Calculated properties

* diamond cubic silicon (space group Fd-3m, cubic), defect pair of a H interstitial and substitutional Ag (Hᵢ–Ag(Si)), charge 0, spin 1, about C3v symmetry, nucleus: Si with 3 Si at 2.32 to 2.33 Å and 1 Ag at 2.44 Å, with the most spin, mean of 3 alike: DFT-HSE06 (remark: not fully relaxed) atomic spin population (Voronoi partitioning) 0.302 electrons, atomic s spin population ρ_s (PAW sphere) 0.012 electrons, local p-channel spin population (PAW-sphere projection) 0.118 electrons, d contribution to the site's PAW-sphere spin magnetisation 0.003 electrons
* clean Mo(110), band of the skeletal bend at Ru bonded to six C and three Mo (one mode per cell) at the reacting site after the step Ru(dmbd)(CO)3 → Ru(dmbd)(CO)2* + CO* (dmbd = 2,3-dimethylbutadiene), 1.1 nm² supercell: DFT-PBEsol (remark: such values missed their lab check in r2SCAN+rVV10; the product may have lower forms) harmonic frequency ω 463 cm^-1